First-principles data

Q: What does HSE06 give for the (001) surface of CsAuTe2Se in C2/c (11.4 Å film)?
A: The theoretical energy band gap is 1.67 eV.

Task: estimate the r2SCAN+D3(BJ) result for a nanosheet of NbSn2S6 in R-3 (1 layer) (remark: doubtful: the cells may differ in a second way, such as a distortion that only some of them made, so their differences needn't come from the stated change).
Answer: vacuum work function 6.08 eV

Task: estimate the PBEsol+SOC result for the (10-11) face of PrAl2Si2 in P-3m1 (6.4 Å film).
Answer: density of states N(E) averaged over approximately EF ± 0.2 eV 1.481 states/eV per atom, largest local magnetic moment (spin contribution) 1.999 μ_B and max. abs. orbital moment on a single atom 1.509 μ_B

Q: What does AM05 give for Ta substituting for Nb in Nb3Cr3C in Fd-3m (1 in 12) (remark: doubtful: the average over energy may be far from the value at the Fermi level itself, and can even change the other way)?
A: The density of states N(E) averaged over approximately EF ± 0.4 eV is 0.820 states/eV per atom.

Q: What does HSE06 give for Co at the Cr position (14-fold site) in V4MoCr3 in Pmmm (1 in 12)?
A: The energy of substitution is -1.30 eV.

Q: What does PBEsol give for a neutral Se vacancy in Rb2CoSe2 in Ibam (30-atom cell) (remark: not the ground state)?
A: The density of states N(E) averaged over approximately EF ± 0.4 eV is 0.634 states/eV per atom, the near-EF spin polarization is -76.14 %, the total spin magnetic moment of the cell is 16 μ_B and the largest local magnetic moment (spin contribution) is 2.143 μ_B.

Q: What does PBEsol give for the (100) face of Na3AuO2 in P4_2/mnm (4.8 Å film)?
A: The γ_surf is 0.51 J/m².

Task: estimate the HSE06 result for the (10-10) face of CaSn2Te3 in P-3m1 (3.9 Å film).
Answer: E_vac − E_CBM 4.03 eV

Task: estimate the optB88-vdW result for Cu substituting for Ir in RuIrNi2Al4 in R-3m (1 in 4) (remark: doubtful: it includes the strain energy of another functional's geometry).
Answer: energy of substitution 1.37 eV

Q: What does PBEsol give for a thin (110)-oriented layer of TiAuZn2 (about 9 Å thick)?
A: The density of states N(E) averaged over approximately EF ± 0.2 eV is 0.626 states/eV per atom.

Q: What does vdW-DF2 give for a neutral Zn vacancy in ZnTiN2 in I-42d (40-atom cell)?
A: The theoretical widest band gap in the vicinity of the Fermi level is 1.667 eV and the theoretical gap between the highest occupied and lowest unoccupied levels is 0.000 eV.

Task: estimate the r2SCAN+SOC result for the (010) face of AuBi in Fddd (9.1 Å film) (remark: doubtful: it includes the strain energy of another functional's geometry).
Answer: γ_surf 0.50 J/m²

Q: What does r2SCAN give for the (11-20) face of CsFeGaF6 in P312 (8.1 Å film)?
A: The γ_surf is 0.40 J/m².

Task: estimate the optPBE-vdW result for Y2Sc5InN8 in C2/m.
Answer: theoretical widest band gap in the vicinity of the Fermi level 0.492 eV and theoretical gap between the highest occupied and lowest unoccupied levels 0.492 eV

Q: What does r2SCAN give for a neutral Zn vacancy in Y3ZnAl2 in P4/mmm (24-atom cell)?
A: The average nearest-neighbor outward relaxation at the defect site is -0.034 Å and the largest host-atom relaxation distance is 0.035 Å.

Task: estimate the PBEsol result for a neutral Au vacancy (site 5 of 7) in Au12CuIn3 in Amm2 (32-atom cell, from the pure elements).
Answer: formation energy E_f 0.28 eV